Simulation summary

## hydroxylated β-Ga2O3(010) with surface densities of 5.8 nm⁻² terminal OH and 5.8 nm⁻² bridging OH, etch step *Ga + *OH + HF(g) + H2O(g) → *Ga-F + H2O(g) + H2O(g) (HF turning OH into H2O, with H2O as the proton's relay), 1.37 nm² supercell
HSE06-D3(BJ)//r2SCAN+rVV10 results
calculated gap of the thin slab with its surface states (before the step): 4.62 eV
highest occupied level of the slab (before the step, relative to vacuum): -7.80 eV
lowest unoccupied level of the slab (before the step, relative to vacuum): -3.18 eV
calculated gap of the thin slab with its surface states (after the step, with any gaseous product gone): 4.53 eV
highest occupied level of the slab (after the step, with any gaseous product gone, relative to vacuum): -8.06 eV
lowest unoccupied level of the slab (after the step, with any gaseous product gone, relative to vacuum): -3.53 eV

## 2H-MoSe2 (space group P63/mmc) with F replacing 1% of the Se atoms (3.2×10²⁰ cm⁻³), bulk vdW solid, neutral dopant array, undoped-host lattice parameters from r2SCAN+rVV10, site point group m, SOC off
r2SCAN on r2SCAN+rVV10 geometries results
remark: not checked against measurements; another form is close in energy, and other methods may prefer it
dopant scattering potential for electrons (rms matrix element times cell volume, between states 0.76 Å⁻¹ apart and 0.00 eV from the band edge): 24 eV Å³

## a-InGaO (In:Ga = 1:1), O atom (bonded to 3 In and 1 Ga at 1.87 to 2.35 Å), quenched structure 5, no defects
HSE06 on r2SCAN geometries results
remark: such values missed their lab check; a learned potential made the glass
quadrupole coupling C_Q of ¹⁷O: -2.04 MHz

## elementary step CH2C* → CHC* + H* on D0₂₃-type ZrAl3(110) with Al termination
r2SCAN+rVV10//rev-vdW-DF2 results
remark: the same calculation in rev-vdW-DF2 missed its lab check
activation barrier from the adsorbed reactant: 1.27 eV